lutetium telluride Lu7Te (space group Cmcm), r2SCAN-optimized geometry with lattice parameters a < b < c by r2SCAN + Boltzmann transport with a constant mean free path (remark: this method missed its lab check; a lower, magnetic state may exist; so anisotropic that a polycrystal's value can lie far from the mean) → 295 K Hall concentration (unsigned, from the mean Hall coefficient) 0.703 ×10²² cm⁻³, Hall mobility at 295 K divided by the mean free path in nm 3.20 cm² V⁻¹ s⁻¹
Si–O bond cleavage in Si(CH3)3-OSi(OH)3 (silylated oxide or low-k film cluster model) by OH⁻ in aqueous solution, microsolvated by 3 extra waters, 1 mol/L etchant, associative route by ωB97M-V/SMD//B3LYP-D4 (remark: this method missed its lab check) → Gibbs free energy barrier at 25 °C (largest rise from the reactants or any preceding minimum) 79.5 kJ mol⁻¹, log10 of the per-bond transition state theory rate in s⁻¹ at 25 °C in 1 M etchant -1.1, decimal logarithm of the second-order Eyring rate coefficient per bond in dm³ mol⁻¹ s⁻¹ at 25 °C and infinite dilution 0.7
In2O3:W (Ia-3, 6.25% of In sites, [W] = 1.9×10²¹ cm⁻³), neutral dopant in a periodic supercell, site coordinated by 6 O, undoped r2SCAN lattice parameters, site symmetry 2, without SOC by r²SCAN (remark: the same calculation in HSE06 missed its lab check; another form is close in energy, and other methods may prefer it) → computed electron-induced band gap change in the pristine host (jellium model, equal carrier density) -0.041 eV, absorption-edge blueshift for the pristine host with as many added electrons and a uniform compensating background 1.685 eV, Drude effective mass of the pure host with as many conduction electrons on a homogeneous positive background 0.462 m0, unscreened plasma energy E_p of the undoped host with an equal conduction-electron density on a uniform positive background 2.39 eV
gas-phase dissociative electron attachment e⁻ + BH3(NCMe) → BH2(NCMe) + H⁻, NCMe: acetonitrile by ωB97M-V//ωB97X-D3(BJ) (remark: not checked against measurements) → E_th (thermochemical, 0 K) 2.43 eV